Crystal, Space group, Case, Theory, Relative change in the (001) interplanar spacing [%]
Li2MgGeTe4, I-4, -1% biaxial strain in the (001) plane, DFT-r2SCAN, 1.269